DFT results

- monoclinic CuF2·2H2O (C2/m): r²SCAN+U+rVV10 mean Cu spin moment together with the spin it induces in its surroundings 1 Bohr magnetons
- cubic Cs4Mn3SnCl12 (Im-3m): r²SCAN+U+rVV10 mean Mn spin moment together with the spin it induces in its surroundings 5 Bohr magnetons
- monoclinic SrBiCoRuO6 (Pc): r²SCAN+U mean Co spin moment together with the spin it induces in its surroundings 3 Bohr magnetons, mean Ru spin moment together with the spin it induces in its surroundings 3 Bohr magnetons
- monoclinic Na2Cr2SnSe6 (C2/m): DFT (r2SCAN) mean Cr spin moment together with the spin it induces in its surroundings 3 Bohr magnetons
- tetragonal GaMoSbO6 (P42nm): DFT (r2SCAN) mean Mo spin moment together with the spin it induces in its surroundings 2 Bohr magnetons
- trigonal CaMn2Sb2 (P-3m1): DFT (r2SCAN) mean Mn spin moment together with the spin it induces in its surroundings 4.71 Bohr magnetons
- monoclinic FeAgSb6 (C2/m): DFT (r2SCAN) mean Fe spin moment together with the spin it induces in its surroundings 0.69 Bohr magnetons
- orthorhombic Fe(N2H4)(PO4) (Pccn): DFT (r2SCAN) mean Fe spin moment together with the spin it induces in its surroundings 5 Bohr magnetons
- Y8FeGa2 (C2/m): DFT (r2SCAN) mean Fe spin moment together with the spin it induces in its surroundings 1.97 Bohr magnetons
- orthorhombic MnRuSi2 (Pmma): DFT (r2SCAN) mean Mn spin moment together with the spin it induces in its surroundings 0.66 Bohr magnetons
- orthorhombic Li2CdIrF8 (Cmmm): DFT (r2SCAN) mean Ir spin moment together with the spin it induces in its surroundings 1 Bohr magnetons
- cubic Ba4CrSn3O12 (Im-3m): r²SCAN+U mean Cr spin moment together with the spin it induces in its surroundings 2 Bohr magnetons
- Na4Sc3CrO8 (R-3m): r²SCAN+U mean Cr spin moment together with the spin it induces in its surroundings 3 Bohr magnetons
- YTi2Si2 (I4/mmm): DFT (r2SCAN) mean Ti spin moment together with the spin it induces in its surroundings 0.91 Bohr magnetons
- trigonal Ba3MnRu2O9 (P-3m1): r²SCAN+U mean Mn spin moment together with the spin it induces in its surroundings 5 Bohr magnetons, mean Ru spin moment together with the spin it induces in its surroundings 3 Bohr magnetons
- Cu2FeSbO6 (P1): r²SCAN+U mean Fe spin moment together with the spin it induces in its surroundings 5 Bohr magnetons